First-principles data

Task: estimate the r2SCAN+U result for K2NpI2Cl4 [I4/mmm].
Answer: I quadrupolar coupling magnitude 168 MHz, maximum iodine nuclear quadrupole resonance (NQR) frequency 50.3 MHz, EFG tensor eigenvalue Vzz for Cl 2.77 ×10²¹ V/m², Cl quadrupolar asymmetry parameter ηQ 0.55, Cl quadrupolar coupling magnitude 5.48 MHz and maximum chlorine nuclear quadrupole resonance (NQR) frequency 2.87 MHz

Task: estimate the r2SCAN + spin-orbit coupling result for MgAl2SiN4 [I-42m].
Answer: spin splitting ΔEVB 0.00 meV and spin splitting ΔCB 0.00 meV